compound & symmetry & case & functional & remark & result \\
\hline
C$_{2}$Ga$_{2}$TaTi$_{3}$ & P3m1 & - & DFT (LDA) & - & density of states within about 0.2 eV of the Fermi level 0.375 states/eV per atom \\
Pd2RhAl & P4/mmm & - & optB86b-vdW & - & density of states within about 0.2 eV of the Fermi level 0.946 states/eV per atom; mean Fermi velocity 3.721 10⁵ m/s \\
Ag$_{2}$CuMo$_{2}$ & I4mm & - & optB88-vdW & - & density of states within about 0.2 eV of the Fermi level 0.717 states/eV per atom \\
CuTl2PSe2 & I-4m2 & - & r2SCAN+D3(BJ)-ATM & - & density of states within about 0.2 eV of the Fermi level 0.074 states/eV per atom \\
As$_{2}$GaIn$_{2}$Sb & P3m1 & +0.8% [0001] uniaxial strain & TM & doubtful: the cell isn't fully relaxed & density of states within about 0.2 eV of the Fermi level 0.056 states/eV per atom; energy relative to the unstrained cell 0.439 meV/atom; uniaxial stress, positive in tension 0.716 GPa \\
Nb6MoZn & I4/mmm & - & DFT (LDA) & - & density of states within about 0.2 eV of the Fermi level 1.109 states/eV per atom \\
B$_{3}$Mo$_{2}$ & Imm2 & - & MS2 & - & density of states within about 0.2 eV of the Fermi level 0.326 states/eV per atom \\
CoInRh$_{2}$ & Fm$\bar{3}$m & - & DFT-PBEsol & - & density of states within about 0.2 eV of the Fermi level 1.372 states/eV per atom; mean Fermi velocity 1.409 10⁵ m/s; spin polarisation near the Fermi level -87.02 %; shear modulus (Hill average) 49.03 GPa; Young's modulus (Hill average) 136.1 GPa; elastic constant C11 229.1 GPa \\
Ga$_{2}$GeTe$_{4}$ & C2/m & with the lattice vectors of Sc$_{2}$GeTe$_{4}$ & DFT-PBEsol & - & density of states within about 0.2 eV of the Fermi level 0.420 states/eV per atom \\
Ga$_{2}$InZr & I$\bar{4}$m2 & with the lattice vectors of ZrInAl$_{2}$ & HISS & - & density of states within about 0.2 eV of the Fermi level 0.252 states/eV per atom; mean Fermi velocity 8.642 10⁵ m/s \\
B$_{2}$FeMn$_{3}$ & Fmm2 & +2% biaxial strain in (001), no Poisson relaxation & DFT-PBEsol & - & density of states within about 0.2 eV of the Fermi level 1.145 states/eV per atom; energy relative to the unstrained cell 15.29 meV/atom; mean in-plane stress, positive in tension 13.49 GPa \\
CGe$_{3}$Sn$_{2}$ & P3m1 & (10$\bar{1}$0) biaxial strain, ε = +2.4% & DFT (LDA) & - & density of states within about 0.2 eV of the Fermi level 0.124 states/eV per atom \\
Co$_{2}$FeSn & P4/mmm & - & BLYP & - & density of states within about 0.2 eV of the Fermi level 0.718 states/eV per atom; mean Fermi velocity 2.874 10⁵ m/s; spin polarisation near the Fermi level -41.84 %; largest spin moment on one atom 2.868 μB \\
Al$_{4}$AsN$_{3}$ & R$\bar{3}$m & - & DFT (LDA) & - & density of states within about 0.2 eV of the Fermi level 0.135 states/eV per atom \\
Bi2Te3-type diindium tritelluride & - & - & rVV10 & - & density of states within about 0.2 eV of the Fermi level 0.323 states/eV per atom \\
GePdTi & P$\bar{6}$2m & - & DFT-PBEsol & - & density of states within about 0.2 eV of the Fermi level 0.550 states/eV per atom \\